Calculations on Y4HfN5 (I4/m) with BEEF-vdW yield a density of electronic states g(E) within roughly 0.4 eV on either side of the Fermi level of 0.145 states/eV per atom.
With HSE03, we obtain for a neutral Va_W center in Ta6WC7 (C2/m) (56 atoms/cell) a density of electronic states g(E) within roughly 0.4 eV on either side of the Fermi level of 0.263 states/eV per atom.
With optB88-vdW, we obtain for a neutral Va_Se center (site 4 of 7) in NbW3Se7Te (P3m1) (48 atoms/cell) a density of electronic states g(E) within roughly 0.4 eV on either side of the Fermi level of 0.162 states/eV per atom.
With DFT-HSE06, we obtain for a neutral Te-on-Ta antisite (next to 6 Se) in Ta2W2Se7Te (Pm) (24-atom cell) a density of electronic states g(E) within roughly 0.4 eV on either side of the Fermi level of 0.278 states/eV per atom.
Calculations on a Te_S center (site 1 of 4) in 6R-TaS2 (R3m) (1 in every 16 substituted) with BEEF-vdW (remark: doubtful: the cells may differ in a second way, such as a distortion that only some of them made, so their differences needn't come from the stated change) yield a density of electronic states g(E) within roughly 0.4 eV on either side of the Fermi level of 0.537 states/eV per atom.
Calculations on an As_Te center in CdI2-type HfTe2 (1 in every 18 substituted) with r2SCAN+D3(BJ) yield a density of electronic states g(E) within roughly 0.4 eV on either side of the Fermi level of 0.182 states/eV per atom.
With DFT-HSE06, we obtain for a Mn_Ti center in MgTi2O4 (Fd-3m) (with 6.25% manganese) a density of electronic states g(E) within roughly 0.4 eV on either side of the Fermi level of 0.054 states/eV per atom, a spin polarization around the Fermi energy of 99.97 %, a total spin moment ms of the cell of 19 μB and a maximum site-projected spin moment of 4.406 μB.
Calculations on Ta2Ti2Cu3 (P3m1) with r2SCAN+SOC yield a density of electronic states g(E) within roughly 0.4 eV on either side of the Fermi level of 0.995 states/eV per atom and a ΔH_mix relative to Ta4Cu3 (P6/mmm) and Ti4Cu3 (P6/mmm) of -3.221 meV/atom.
Calculations on a neutral C_i center in Mg3Y3IrCuZn (P3) (27 atoms/cell) with N12 yield a density of electronic states g(E) within roughly 0.4 eV on either side of the Fermi level of 0.708 states/eV per atom.
With DFT (LDA), we obtain for Co4Ni3Cu3 (P3m1) a density of electronic states g(E) within roughly 0.4 eV on either side of the Fermi level of 1.056 states/eV per atom, a spin polarization around the Fermi energy of -52.27 % and a maximum site-projected spin moment of 1.576 μB.
Calculations on F substituting for N (site 4 of 5) in Ti6Cr2C3N5 (P1) (1 in 10) with DFT-HSE06 yield a density of electronic states g(E) within roughly 0.4 eV on either side of the Fermi level of 0.203 states/eV per atom, a spin polarization around the Fermi energy of -24.00 %, a total spin moment ms of the cell of 9.109 μB and a maximum site-projected spin moment of 2.425 μB.
With DFT-r2SCAN, we obtain for CaLa3Te4 (Cmmm) a density of electronic states g(E) within roughly 0.4 eV on either side of the Fermi level of 0.601 states/eV per atom.
With DFT-PBEsol, we obtain for an Ag_Rh center in TiVRhGa (F-43m) (1 in every 8 substituted) (remark: doubtful: the moment doesn't fit the electron count, so bands are partly filled on this k-mesh) a density of electronic states g(E) within roughly 0.4 eV on either side of the Fermi level of 0.554 states/eV per atom, a spin polarization around the Fermi energy of -51.27 %, a total spin moment ms of the cell of 21.8 μB and a maximum site-projected spin moment of 2.210 μB.
Calculations on Cd substituting for Zn in Y4PtZn2Al (R-3m) (1 in 8) with DFT-r2SCAN yield a density of electronic states g(E) within roughly 0.4 eV on either side of the Fermi level of 0.516 states/eV per atom.
Calculations on Al substituting for Ni in Ti4NiC2 (Cmcm) (1 in 6) with HISS yield a density of electronic states g(E) within roughly 0.4 eV on either side of the Fermi level of 0.349 states/eV per atom.
Calculations on Mg2TaPd9 (P4/mmm) with rev-vdW-DF2 yield a density of electronic states g(E) within roughly 0.4 eV on either side of the Fermi level of 0.703 states/eV per atom.